Calculated properties

1. NH3-assisted hydrolysis of the Si–Si bond in the silicon cluster model SiHF2-SiH3 in aqueous solution, 3 added explicit waters, c(etchant) = 1 mol/L, associative path instead of the lowest path located: r2SCAN-D4/SMD//B3LYP-D4 (remark: this method missed its lab check) ΔG‡(25 °C, largest rise from reactants or any earlier minimum) 55.0 kJ mol⁻¹
2. InGaZnO4 (amorphous), Ga atom (bonded to 5 O; 3.47 Å from the defect) at interstitial H (charge -1; as H on metal; nearest metals Zn at 1.6 Å, In at 1.9 Å, Zn at 2.5 Å, Ga at 3.5 Å and Ga at 3.5 Å): DFT (r2SCAN) (remark: such values missed their lab check; a learned potential made the glass; usually not the lowest form at this charge) ⁷¹Ga QCC (C_Q) 19.2 MHz, EFG asymmetry parameter η 0.23
3. chlorinated rutile TiO2(110), with 2.6 terminal Cl and 2.6 bridging Cl per nm², surface Ti atom (bonded to 5 O, and to O of the adsorbate; 2.6 Å below the adsorbate-free surface's top heavy atom) beside intact adsorbed MeOH, θ = 0.87 nm⁻²: PBEsol ΔSCF on r2SCAN+rVV10 geometries (remark: its lab check passed, but had no case like this; the substrate's Ti line converged slowly; less sure, as electrons probably drifted into a level that the hole pulls down; less sure for a transition metal in a compound) ΔEB(Ti 2p3/2) relative to the substrate line 0.11 eV
4. the gas-phase dissociation NbO(OH)(OiPr)2 → NbO(OH)(OiPr) + OiPr: PBE0-D3(BJ)//ωB97X-D3(BJ) (remark: not checked against measurements) ΔE_diss(0 K) 4.59 eV
5. Pr-doped polar orthorhombic ZrO2 (Pca2₁) with Pr on 12.5% of cation sites and charge-compensating vacancies on 3.12% of O sites, cell and ions relaxed to zero stress, single Zr28Pr4O62 SQS cell: DFT-PBEsol (remark: not checked against measurements; the polar phase is strongly distorted) unit-cell dimension a 5.245 Å, b lattice parameter 5.122 Å, lattice parameter c 5.167 Å
6. hydroxylated wurtzite ZnO(10-10) with 3.0 terminal OH, 3.0 bridging OH and 3.0 H2O per nm², Cl atom (bonded to Zn of the surface; accepting 2 H bonds from O) of reacted MoO2Cl2 (split into ClHMoO3 (with OH from the slab, with no bond to the surface) and Cl (on Zn)), θ = 0.75 nm⁻²: PBEsol ΔSCF on r2SCAN+rVV10 geometries (remark: its lab check passed, but had no case like this; other products may be lower) EB(Cl 2p3/2) (adsorbate-free surface E_vac = 0, calibrated to one experimental line) 203.31 eV
7. silicon(IV) oxide (SiO2) in P42/mnm, (1 0 0) surface, tetragonal rutile structure, 16.7 Å slab cleaved where the atomic layers lie 0.47 Å apart, both surfaces ending in O, optimized (1×1) geometry, O site 1.65 Å inward from the outermost surface atom: DFT (r2SCAN) atomic displacement along the outward surface normal from the bulk-truncated position 0.06 Å, in-plane shift Δr∥ from the bulk lattice site 0.12 Å, Bader effective charge Q -1.63 e, shortest oxygen-silicon distance 1.763 Å
8. In-Ga-Zn oxide (amorphous, 1:2:1 metal atomic ratio), O atom (of a hydroxyl; neighbours Ga at 1.93 Å (which has 4 O), Zn at 1.98 Å (4 O), In at 2.43 Å (6 O); H at 0.985 Å; 0.99 Å from the defect) at an O vacancy holding two H (charge +2; as one H on metal and a hydroxyl; the missing O was bonded to 2 Ga and 1 Zn; nearest metals Ga at 1.6 Å, Zn at 2.7 Å, Ga at 2.8 Å, Ga at 2.8 Å and Ga at 3.1 Å): DFT (r2SCAN) (remark: such values missed their lab check; a learned potential made the glass) ¹⁷O quadrupolar coupling constant C_Q -4.24 MHz, EFG asymmetry parameter η 0.46
9. wurtzite GaN alloyed with Cr at 4.17% of the cation sites, cell and ions relaxed to zero stress, single Ga46Cr2N48 SQS cell: r2SCAN+rVV10 (remark: the gap is narrow, which makes responses unsure) effective polar phonon wavenumber perpendicular to c 552 cm⁻¹, effective IR-active phonon frequency for E ∥ c 531 cm⁻¹
10. the aqueous oxidation of the Si-H bond of SiH(CH3)2-H (a cluster model of hydrogen-rich SiC or SiCO) by HO2⁻, 3 further explicit waters, etchant at 1 mol/L, one-step oxidation: ωB97M-V/SMD//B3LYP-D4 (remark: this method missed its lab check) gas-phase electronic contribution to the activation free energy at 25 °C -15.5 kJ mol⁻¹, solvation contribution to the Gibbs free energy of activation (implicit solvent, 25 °C) 59.0 kJ mol⁻¹, ΔZPE term of the free-energy barrier ΔG‡ at 25 °C 1.2 kJ mol⁻¹, thermal enthalpy contribution to the Gibbs free energy of activation at 25 °C 1.3 kJ mol⁻¹, entropic component of the activation free energy (−TΔS, 25 °C) 44.5 kJ mol⁻¹
11. a Si dangling bond (backed by two O and one Si) near the interface of SiO2 on Si(111), 1.4 Å into the amorphous SiO2 from interface 1, total charge 0, reaction: Si-H → bare Si + H in a nearby bond: HSE06 + transition-state theory with a kT/h prefactor (remark: one path at one site in one model; this method missed its lab check) log10(kf/s⁻¹) with zero-point energy correction at 125 °C -30.1, log10(kf/s⁻¹) with zero-point energy correction at 400 °C -12.3
12. 4H-carborundum, complex formed by gallium substituting for silicon and interstitial hydrogen, 4H polytype, charge -1, spin 1/2, on the quasi-cubic site of Si, about Cs symmetry, nucleus: Si with 4 C at 1.89 to 1.91 Å and 1 H at 2.00 Å, 2.0 Å from the atom with the most spin: r2SCAN on HSE06 geometries (remark: this charge is never the stable one; the isotropic part lacks core polarization) A_iso(²⁹Si) -33.8 MHz, ²⁹Si anisotropic hyperfine parameter b (with A∥ = a + 2b) 0.87 MHz
13. amorphous ternary oxide containing gallium and zinc in a mole ratio of 1 to 1, Ga atom (bonded to 4 O at 1.81 to 1.90 Å) (the lower in coupling of 2 such), undefected host, quenched structure no. 4: LAK on r2SCAN geometries (remark: such values missed their lab check; a learned potential made the glass) ⁷¹Ga QCC (C_Q) 15.2 MHz
14. β-Ga2O3 in C2/m, Hf on Ga's site next to a vacancy of Ga, on the Ga site with 4 O neighbours at a mean 1.84 Å and the Ga site with 4 O neighbours at a mean 1.84 Å, net spin 2 μB at charge 0 and 1 μB at charge -1: HISS (remark: it has rearranged away from the named sites; one charge is never the lowest (negative U); the host also self-traps holes; such barriers missed their lab check, and real ones can be far lower) Marcus hole-capture barrier, q = -1 0.23 eV
15. initially bare amorphous HfO2, with O replaced by 2 Cl at 2.5 per nm², recoil ejection of HfCl4 from the surface, HfCl4 (bridging ligands included) given a 12.88 eV kick normal to and out of the surface, 2 Hf-O and 4 Cl-Hf bonds to the surface, Hf lying 2.38 Å below the top atom, 1.19 nm² lateral cell, 0 K, one MD run: r2SCAN molecular dynamics (remark: may be off, as the trajectory didn't conserve energy well; a learned potential made the glass) outward z-displacement of HfCl4 at time 287.03 fs 3.51 Å
16. the gas-phase protolysis Ru(OH)Cl3 + H2O → Ru(OH)2Cl2 + HCl: ωB97X-D3(BJ) Ru-O distance (new bond, first product) 1.81 Å, Mayer bond index for the Ru-O bond formed in the first product 1.07, partial atomic charge (Hirshfeld) on Ru in product 1 0.65 e, new H–Cl bond length in the second product 1.28 Å, MBO(H–Cl) for the new bond in the second product 0.99
17. ZnSe (F-43m) with Li replacing 1.56% of the Zn atoms (3.4×10²⁰ cm⁻³), neutral dopants on a regular lattice, r2SCAN cell of the dopant-free crystal, SOC off: LAK on r2SCAN geometries (remark: the same calculation in HSE06 missed its lab check) theoretical band gap change of the undoped host at the same hole concentration in a jellium background 0.006 eV, upward shift of the absorption onset energy (pristine host, same hole density, uniform neutralising background) 0.185 eV, hole effective mass from the plasma frequency (undoped host in jellium, same p) 0.704 m0, unscreened Drude plasma frequency of the pure host with equivalent jellium-compensated hole doping 0.820 eV
18. β-Si3N4(0001) terminated with 6.0 NH2 and 6.0 NH groups per nm², reaction N-H* + SiBr4 → N-SiBr3* + HBr (first ligand exchange), periodic cell with a 1.50 nm² cross section: transition-state theory on RPBE//r2SCAN+rVV10 (remark: r2SCAN+rVV10 missed its lab check on barriers; this method's largest rise lies between other states) base-10 logarithm of the forward reaction rate (s⁻¹ per vacant site) for the gaseous reactant at 1 Torr and 100 °C -14.7, base-10 logarithm of the forward reaction rate (s⁻¹ per vacant site) for the gaseous reactant at 1 Torr and 200 °C -11.6, base-10 logarithm of the forward reaction rate (s⁻¹ per vacant site) for the gaseous reactant at 1 Torr and 300 °C -9.5, base-10 logarithm of the forward reaction rate (s⁻¹ per vacant site) for the gaseous reactant at 1 Torr and 400 °C -8.0
19. amorphous In-Zn oxide (In:Zn = 2:1), O atom (neighbours In at 2.07 Å (which has 6 O), In at 2.09 Å (5 O), In at 2.11 Å (6 O)), defect-free, quenched sample 2, 1 eV broadening, energy scale calibrated to ZnO's measured peak: r2SCAN with half a core hole (remark: not checked against measurements; a learned potential made the glass) O K-edge σ_abs at peak 1 of 3 0.88 Mb, σ_abs at O K-edge peak 2 of 3 0.80 Mb, O K-edge absorption cross section at the 3rd of 3 peaks 0.94 Mb
20. reaction Ti(CH3)Cl3* → TiCl3* + CH3* on Al-terminated γ-TiAl(110) precovered with 8.8 Cl per nm², simulation cell of 1.37 nm² in the surface plane: harmonic transition-state theory on rev-vdW-DF2 (remark: this method missed its lab check on clean surfaces' barriers; the surface itself rearranges; the layer rearranges into a lower form than its reference; an adsorbed state may be short-lived; the layer has a lower arrangement that the search missed; counts from the reactant's rearranged layer; the top may be too high, as its layer is in a higher form than the reactant's; the search may have missed a lower arrangement of the layer; may include a further rebuilding of the surface; the layer is metastable; no saddle, and the path may rise further; may be too fast, as any rise to the separated fragments isn't counted) 200 °C forward rate constant, log10(k/s⁻¹) -9.4, 300 °C forward rate constant, log10(k/s⁻¹) -6.1, 400 °C forward rate constant, log10(k/s⁻¹) -3.8
21. AlCl3(ads) on Ni2Al3(10-11) with Al termination: RPBE//rev-vdW-DF2 (remark: the same calculation in rev-vdW-DF2 missed its lab check) adsorption energy, with more negative values meaning stronger binding -1.81 eV, formation energy E_f with respect to solid aluminum and gaseous HCl and H2 -4.70 eV
22. amorphous ternary oxide containing indium and zinc in a mole ratio of 1 to 1, O atom (neighbours Zn at 1.99 Å (which has 4 O), In at 2.13 Å (5 O), In at 2.14 Å (5 O), In at 2.15 Å (5 O); 2.81 Å from the defect) at an O vacancy (charge +2; the missing O was bonded to 3 In and 1 Zn; nearest metals In at 2.0 Å, Zn at 2.2 Å, In at 2.4 Å, In at 2.5 Å and In at 3.5 Å): DFT (r2SCAN) (remark: not checked against measurements; a learned potential made the glass; without the cell's charged background, about 0.2 eV higher per unit of positive charge; with the core hole its sign may differ) initial-state oxygen 1s core-electron binding energy minus its mean value in the film without defects 0.87 eV, change in the atom's initial-state O 1s binding energy on introducing the defect 0.56 eV
23. grain-boundary diffusion of O in the fcc Ir Σ5 (001) twist boundary: DFT-PBEsol (remark: the same calculation in r2SCAN missed its lab check) activation energy for migration of interstitial O along [310] 1.63 eV, activation energy for migration of interstitial O along [-130] 1.63 eV
24. In-Ga-Zn oxide (amorphous, 2:1:2 metal atomic ratio), O atom (bonded to 2 In and 1 Ga; 3.39 Å from the defect) at an O vacancy holding two H (charge +2; as one H on metal and a hydroxyl; the missing O was bonded to 1 In, 1 Ga and 1 Zn; nearest metals Ga at 1.7 Å, In at 2.3 Å, Zn at 2.4 Å, In at 3.3 Å and Zn at 3.4 Å): HSE06 on r2SCAN geometries (remark: such values missed their lab check; a learned potential made the glass) ¹⁷O quadrupolar coupling constant C_Q 4.96 MHz
25. tetragonal strontium titanium trioxide in I4/mcm, rhenium substituting for titanium, charge +2, spin 1/2, about C1 symmetry, nucleus: O with 1 Re at 1.95 Å, 1 Ti at 2.02 Å and 2 Sr at 2.72 to 2.74 Å, 1.95 Å from the atom with the most spin: PBEsol on HSE06 geometries (remark: some of the distortion may be the host's own) ¹⁷O A_iso 0.64 MHz, ¹⁷O anisotropic hfi parameter (A∥ − a)/2 -8.28 MHz, ¹⁷O CQ -2.35 MHz, net unpaired spin inside the atomic Voronoi polyhedron 0.062 electrons
26. the reaction HCHO* → HCO* + H* on Ru(0001) precovered with 11.8 F per nm², 1.02 nm² cell: r2SCAN+rVV10//rev-vdW-DF2 (remark: the same calculation in rev-vdW-DF2 missed its lab check on clean surfaces' barriers; the barrier may be far too high, as the path may not begin at the reactant's lowest pose) reaction barrier measured from the adsorbed reactant 1.18 eV, reverse activation barrier from the separately adsorbed products 0.35 eV, coverage-induced shift of the transition-state energy from its clean-surface value, both relative to the gas phase 1.41 eV
27. zinc telluride (ZnTe) in F-43m, sulfur on the tellurium site at the undissociated screw dislocation, b = 1/2⟨110⟩, u = ⟨110⟩, minimum-energy core found, linear defect density of one per 17.3 Å: HSE06 on r2SCAN geometries (remark: not checked against measurements) most stable charge state at the dislocation core with the Fermi level at mid-gap 0.00 e, most stable charge state in the bulk with the Fermi level at mid-gap 0.00 e, charge transition level ε(+2/0) at the dislocation core, relative to the bulk VBM 0.24 eV
28. C interstitial near the Al2O3/4H-SiC(0001) interface, 4.4 Å into the 4H-SiC from interface 1, the Si face, (0001), of 4H-SiC against Al2O3, bonded to 1 C + 2 Si at charge +2, bonded to 1 C + 3 Si at charge -2: HISS (remark: one site in one model; shallow levels aren't counted) stable charge state at the VBM of 4H-SiC 2 e, stable charge state at the CBM of 4H-SiC -2 e
29. a 6-layer stack of WS2 in AbA CaC AbA BcB AbA BcB stacking, sites lettered from the bottom, anions in capitals: r2SCAN+rVV10 a (fixed at the monolayer value) 3.173 Å, out-of-plane potential difference (top minus bottom, in vacuum) -55.2 mV, out-of-plane 2D polarisation (positive upwards) -0.489 pC/m
30. nickel disilicide (NiSi2) in Fm-3m, interstitial manganese: PBEsol on r2SCAN geometries (remark: not checked against measurements) dissolution energy of Mn, referenced to bulk Mn -0.02 eV
31. Ge4Se3S in P-1, titanium substituting for germanium, ordered alloy, Wyckoff 2i, site coordination 1 S + 2 Se, d_avg = 2.53 Å: hybrid DFT (HSE06) minimum Ti–S interatomic distance in charge state +1 2.39 Å, Ti dopant offset from the lattice site at q = +1 0.53 Å, minimum Ti–S interatomic distance in charge state 0 2.51 Å, Ti dopant offset from the lattice site at q = 0 0.57 Å, minimum Ti–S interatomic distance in charge state -2 2.50 Å, Ti dopant offset from the lattice site at q = -2 0.71 Å
32. pristine (111) facet of Ni, ordered monolayer of the carboxylic acid C7H5F9O2 (R-COOH → RCOO* + ½ H2, R = 1H,1H,2H,2H-perfluorohexyl), grafting density 2.75 molecules/nm², 1 per simulation cell: r2SCAN+rVV10 on rev-vdW-DF2 geometries (remark: not checked against measurements) energy of reaction per attached molecule starting from the unfunctionalised substrate and the gas (negative if downhill) -1.58 eV, work function Φ of the uncoated substrate 5.02 eV